When interstitial Ru (Ru_i) diffusion in Zr (P63/mmc) is calculated with optB86b-vdW on r²SCAN geometries (remark: the same calculation in r2SCAN missed its lab check), the E_saddle,max − E_sub is 0.95 eV.

When interstitial Co (Co_i) diffusion in Hf (P63/mmc) is calculated with r²SCAN (remark: this method missed its lab check; a lower path may be missing), the E_saddle,max − E_sub is 0.76 eV.